Simulation summary

missing O atom with 2 H atoms added, near the boundary of amorphous Al2O3 on amorphous SiO2, 0.5 Å into the amorphous SiO2 from interface 1 by HISS (remark: one site in one model; shallow levels aren't counted; the passivant doesn't stay bonded at the defect; includes a wider rearrangement of the stack) -> stable charge with the Fermi level at the VBM of amorphous Al2O3 4 e, stable charge with the Fermi level at the CBM of amorphous Al2O3 -2 e